Calculated properties

hexagonal AgErSi in P-62m
functional: r2SCAN
absorptance averaged over the solar spectrum in the opaque limit: 51 %
visible light transmission (VLT) through a 10 nm film: 25 %
width of the photon-energy range with hyperbolic dispersion: 0.00 eV
average interband contribution to Im(ε) in the 800–2500 nm range: 20

hexagonal Ta<sub>2</sub>BS in P6<sub>3</sub>/mmc
functional: r2SCAN
imaginary part of the interband dielectric function at 3 eV: 11
imaginary part of the interband dielectric function at 5 eV: 12

tetragonal Co<sub>3</sub>MoTi<sub>4</sub> in P4/mmm
functional: r2SCAN
CIELAB lightness L*: 78
CIELAB a* (+ red, − green): 0.00
b*: -2
chroma C*: 2

cubic RhFe<sub>4</sub>Ti in F-43m
functional: r²SCAN + SOC
spin magnetisation: 1.53 T

Y3CoAg in P-1
functional: r2SCAN
occupation n_4d per Y atom: 2.1
DOS-weighted average of E − E<sub>F</sub> over occupied Y 4d states: -1.54 eV
occupation n_3d per Co atom: 7.9
DOS-weighted average of E − E<sub>F</sub> over occupied Co 3d states: -2.09 eV
occupation n_4d per Ag atom: 9.7
DOS-weighted average of E − E<sub>F</sub> over occupied Ag 4d states: -5.17 eV

orthorhombic NH<sub>4</sub>TiOF<sub>3</sub> in Pma2
functional: HSE06
theoretical band gap E<sub>g</sub>: 4.6 eV

tetragonal Au<sub>2</sub>Y<sub>2</sub>Sr in P4/mbm
functional: r2SCAN
occupation n_4d per Y atom: 2.1
DOS-weighted average of E − E<sub>F</sub> over occupied Y 4d states: -2.03 eV
occupation n_5d per Au atom: 9.6
DOS-weighted average of E − E<sub>F</sub> over occupied Au 5d states: -5.01 eV

tetragonal CuPt<sub>12</sub>Fe<sub>3</sub> in P4/mmm
functional: r2SCAN
average volume per atom: 15 Å³ per atom

Sc3Co in P212121
functional: r2SCAN
maximum ρλ over the transport axes: 56.2 ×10⁻¹⁶ Ω m²

trigonal TlSnVI6 in P312
functional: r²SCAN+U+rVV10 shifted to the HSE06 gap
theoretical optical absorption onset relative to E<sub>g</sub>: 0.19 eV
direct absorption edge (α = 10 μm⁻¹): 0.80 eV
absorption coefficient at 589 nm from direct transitions: 2.9 per μm
ideal solar cell efficiency for a 0.5 μm thick absorber with direct absorption only: 14.8 %

BaCu4P10 in R3m
functional: r2SCAN
V<sub>zz</sub>(Ba): -1.99 ×10²¹ V/m²
Ba-site field-gradient asymmetry parameter: 0.00
magnitude of e²qQ/h at the Ba site: 11.3 MHz
highest NQR transition frequency for Ba: 5.67 MHz

trigonal FeMg<sub>2</sub>CaH<sub>8</sub> in P-3m1
functional: r2SCAN
electron density-of-states effective mass: 1.8 m_e
CB effective density of states at 300 K: 6.1e+19 cm^-3
energy offset of the second conduction band from the first: 1.14 eV
effective mass (holes): 9.0 m_e
m<sub>h</sub>* (DOS): 18 m_e
effective density of states for holes at T = 300 K: 2e+21 cm^-3